First-principles data

CsAg2I2Br (Cmcm) was studied in DFT (PBEsol), where its electron effective mass equals 0.29 m_e. Within DFT (PBEsol), LaAuO2 (P6_3/mmc) is found to have an electron effective mass of 0.47 m_e. Within hybrid DFT (HSE06), Ag2InGaO4 (P2/m) ((1+1) SL) is found to have an electron effective mass of 0.33 m_e. Ba2GaNbO6 (Fm-3m) was studied in hybrid DFT (HSE06) (remark: doubtful), where its electron effective mass equals 1.59 m_e. Within TPSS, CsBaSb (P6_3/mmc) is found to have an electron effective mass of 0.27 m_e. SrY2Se2S2 (P2/m) (1 + 1 superlattice) was studied in DFT (r2SCAN) (remark: doubtful), where its electron effective mass equals 0.45 m_e. Within HLE17, CaCdSi2O6 (P4/mmm) (1 + 1 superlattice) is found to have an electron effective mass of 0.69 m_e. In3GaSe2S2 (Pm) was studied in DFT (PBEsol), where its electron effective mass equals 0.22 m_e.